DFT results

crystal  space group  case  functional  remark  result
SrMg$_{2}$Zn$_{2}$(100)  I4/mmm  8.8 Å thick  HSEsol  -  theoretical bandgap energy 0.00 eV
Mn$_{3}$Al$_{3}$Si$_{2}$Ge  Fmm2  -  SevenNet-0 (machine-learned potential)  -  polycrystalline transverse sound velocity 3.080 km/s; elastic Debye temperature θ$_{D}$ 442.1 K
Mg3Zn5S3O2SeTe2  Pmm2  -  MS0  doubtful: it includes the strain energy of another functional's geometry  ΔE$_{f}$ -1.03 eV atom⁻¹
Mg$_{8}$Au$_{3}$Bi$_{2}$  Cmmm  -  SevenNet-l3i5 (machine-learned potential)  without LO-TO splitting  maximum zone-center phonon frequency (no LO-TO splitting) 264 cm^-1
NaBe$_{4}$As$_{3}$  P4/mmm  mercury at the sodium position (Hg$_{Na}$), substitution level 1/8  SevenNet-l3i5 (machine-learned potential)  -  ΔE$_{sub}$ 1.65 eV
CdHg$_{2}$Te$_{3}$(100)  I$\bar{4}$m2  4.6 Å thick  HISS  -  valence band maximum below the vacuum level 5.81 eV
TaS$_{2}$H  R3m  phosphorus at the sulfur position (P$_{S}$) (site 1 of 2), substitution level 1/14  LAK  doubtful: it includes the strain energy of another functional's geometry  ΔE$_{sub}$ 2.70 eV
ZrCuSiP  P4/nmm  (100) surface, 5.3 Å film  DFT (PBEsol)  -  theoretical bandgap energy 0.00 eV
Zr$_{7}$C$_{2}$N$_{5}$  P$\bar{1}$  neutral zirconium vacancy (V$_{Zr}$) (next to 6 N), supercell size: 28 atoms, reference: pure elements  HSE06 hybrid DFT  doubtful: it includes the strain energy of another functional's geometry  formation energy 3.37 eV
AgCu$_{8}$(0001)  R$\bar{3}$  12.5 Å thick  BLYP  doubtful  density of states within about 0.2 eV of the Fermi energy 0.331 states/eV per atom
dipotassium hexabromoosmate  I4/m  vanadium at the osmium position, substitution level 1/4  r2SCAN meta-GGA  -  a 7.182 angstrom; cell length c 10.86 angstrom; average distance from the dopant site to its 6 nearest neighbors 2.548 angstrom; change in cell volume per atom 0.732 %
Ga$_{2}$Al$_{10}$SiAs$_{5}$Sb$_{6}$  P3m1  middle impurity pair  r2SCAN meta-GGA  doubtful: the reference from which the result counts may be unsound  energy of the pair relative to the two isolated defects -0.040 eV